Computed values

Crystal, Space group, Case, Method, Remark, E_f [eV]
orthorhombic CsKZnSn, Ama2, "neutral missing Zn atom, relative to the pure elements, supercell of 32 atoms", DFT (PBEsol), -, 0.7
monoclinic mercury oxide, C2/c, "neutral missing O atom, Hg-rich limit, 36-atom supercell", r2SCAN+D3(BJ), -, 0.5
orthorhombic Sr4Zn3Ga, Pmm2, "neutral missing Zn atom (site 3 of 3), relative to the pure elements, supercell of 32 atoms", HSE06 hybrid DFT, doubtful: it includes the strain energy of another functional's geometry, 0.7
tetragonal LiCd2GaS4, I-42m, "neutral missing Ga atom, relative to the pure elements, supercell of 32 atoms", r2SCAN meta-GGA, -, 6.5
trigonal CsK2YbP2O8, P-3m1, "neutral antisite Yb on the K sublattice, relative to the pure elements, supercell of 28 atoms", MACE-MPA-0 (machine-learned potential), doubtful: the result may have an error that comes from the set-up or the analysis, -3.6
Ga4Al2AsSb5, P1, "neutral Sb-on-Al antisite (site 2 of 2), 36-atom cell, from the pure elements", DFT (PBEsol), -, 1.8
orthorhombic BiSbTe, Pnma, "neutral missing Bi atom, relative to the pure elements, supercell of 24 atoms", DFT (PBEsol), -, 1.3
rhombohedral InAl4P4Sb, R3m, "neutral missing P atom (site 4 of 4), relative to the pure elements, supercell of 40 atoms", r2SCAN+D3(BJ)-ATM, doubtful, 4.0
trigonal Ni2H, P-3m1, "neutral missing H atom, Ni-rich limit, 27-atom supercell", r2SCAN+rVV10, -, 0.2
SrCo2Zn3, P6/mmm, "neutral Co vacancy, 36-atom cell, from the pure elements", DFT (PBEsol), doubtful, 0.1
tetragonal Ti7Bi, I4/mmm, "neutral missing Ti atom (next to 4 Bi and 8 Ti), Bi-rich limit, 32-atom supercell", DFT (PBEsol), -, 0.3
trigonal Ta4Al2CN, P-3m1, "neutral missing N atom, relative to the pure elements, supercell of 32 atoms", r2SCAN+D3(BJ), -, 2.3
orthorhombic ordered Sn0.1Si0.4Ge0.5, Imm2, "neutral missing Si atom (site 3 of 4), relative to the pure elements, supercell of 30 atoms", DFT (PBEsol), -, 2.6
VCr5, Cmmm, "neutral Cr vacancy (next to 4 Cr and 4 V), 24-atom cell, V-rich", r2SCAN meta-GGA, -, 3.2
trigonal TiSn3S2Se6, P3m1, "neutral antisite Ti on the Sn sublattice (site 2 of 3), relative to the pure elements, supercell of 36 atoms", HSE06+D3(BJ), doubtful: it includes the strain energy of another functional's geometry, -1.8
cubic AgS2, Pa-3, "neutral missing S atom, S-rich limit, 24-atom supercell", DFT (PBEsol), -, 1.2